Compound  Space group  Method  Mean Bader charge (Pt) [e]  Mean Bader charge (Ag) [e]  Mean Bader charge (Au) [e]
Pt2Ag3Au2  C2/m  DFT-r2SCAN  -0.24  0.25  -0.14